DFT (PBEsol) predicts that RbMg2AsSe in I-4m2 has a reciprocal of the direction-averaged inverse hole effective mass of 0.963 m_0.
optB88-vdW predicts that CaFCl in #129 (under biaxial strain of -0.75% in the (001) plane) (remark: doubtful) has a reciprocal of the direction-averaged inverse hole effective mass of 1.778 m_0.
DFT (PBEsol) predicts that layered perovskite Nb2Sr2O7 in #36 has a reciprocal of the direction-averaged inverse hole effective mass of 1.851 m_0.
PBE+D3(BJ) gives B2NP in #187 a reciprocal of the direction-averaged inverse hole effective mass of 0.105 m_0.